Simulation summary

GeAt$_2$ (P6$_3$mc); DFT (PBEsol); calculated E$_g$ 1.17 eV
Fe$_3$CoN$_4$ (P$\bar{4}$3m); DFT (PBEsol) (remark: doubtful: two programs disagree under PBEsol); heat of formation -0.18 eV atom⁻¹
A15 Cr$_3$Ru; PET-OMat-S (machine-learned potential); isotropic aggregate V$_P$ 6.435 km s⁻¹; polycrystalline transverse sound velocity 3.294 km s⁻¹; Debye temperature Θ$_D$ from the average sound velocity 475.0 K
HgGaAlSe$_3$Te (P1); HSE06 hybrid DFT; bulk modulus 34 GPa
TaAs$_2$ (C2/m), strained +1.5% in shear between [010] and [001]; DFT (PBEsol); reflectivity R(λ = 589 nm) 49.01 %; refractive index n (λ = 589 nm) 4.839; extinction coefficient k at 589 nm 1.966; refractive index n (λ = 193 nm) 1.716; extinction coefficient k at 193 nm 2.717
ScIr$_2$Co (P4/mmm); SevenNet-l3i5 (machine-learned potential); lowest optical phonon frequency at Γ (imaginary shown as negative) 110.2 cm-1
Ni$_3$Pt$_5$Si$_4$ (I$\bar{4}$2m), I$\bar{4}$2m ordering, 58% unlike pairs; LAK; calculated E$_g$ 0.00 eV
CaAg$_2$Al (P6$_3$/mmc); DFT-LDA; calculated E$_g$ 0.00 eV